* α-GeTe (#160): hybrid DFT (HSE06) calculated band gap 0.77 eV [expt.: optical gap = 0.8 eV (crystalline, approximate absorption edge, probably Burstein-shifted above the true gap)]